Calculations on a surface C atom (bonded to 3 Si, and to Si of the adsorbate; 0.1 Å above the adsorbate-free surface's top heavy atom) beside reacted SiMe3Cl (split into C2H6ClSi (on C and Si) and CH3 (on Si)) on bare 4H-SiC(11-20) (adsorbed at a surface density of 0.93 × 10¹⁴ per cm²) with r2SCAN ΔSCF on r2SCAN+rVV10 geometries (remark: its lab check passed, but had no case like this; other products may be lower) yield a C 1s binding energy (referenced to the vacuum level of the adsorbate-free surface, calibrated to one measured line) of 288.66 eV, a C 1s BE shift from the substrate signal of 0.85 eV, an initial-state component of the C 1s binding energy shift with respect to the substrate line of 0.75 eV and a final-state term of ΔE_B(C 1s) relative to the substrate peak of 0.10 eV.
Calculations on a C atom (bonded to O and Mo; one of 6 alike) of intact adsorbed Mo(CO)6 on (-111) face of monoclinic-phase HfO2 hydroxylated to 2.3 terminal and 2.3 bridging OH nm⁻² with 2.3 coadsorbed H2O nm⁻² (adsorbed at a surface density of 0.76 × 10¹⁴ per cm²) with PBEsol ΔSCF on r2SCAN+rVV10 geometries (remark: its lab check passed, but had no case like this; less sure, as electrons probably drifted into a level that the hole pulls down) yield a C 1s binding energy (referenced to the vacuum level of the adsorbate-free surface, calibrated to one measured line) of 292.87 eV.
Calculations on a C atom (in C3H9Si; bonded to 3 H and Si) of reacted SiHMe3 (split into C3H9Si (on Ta) and H (on Ta)) on pristine Ta(110) (adsorbed at a surface density of 0.81 × 10¹⁴ per cm²) with RPBE ΔSCF on r2SCAN+rVV10 geometries (remark: its lab check passed, but had no case like this; other products may be lower) yield a BE(C 1s) relative to the Fermi edge with single-line experimental calibration of 283.89 eV.
With PBEsol ΔSCF on r2SCAN+rVV10 geometries, we obtain for a C atom (in CH3N; bonded to 3 H and N) of the adsorbed product of the step NMe2* → NMe* + CH3* (earlier: NMe2 is adsorbed alone) on pristine Cu(111) (adsorbed at a surface density of 1.14 × 10¹⁴ per cm²) (remark: its lab check passed, but had no case like this; the product may have lower forms) a BE(C 1s) relative to the Fermi edge with single-line experimental calibration of 284.94 eV.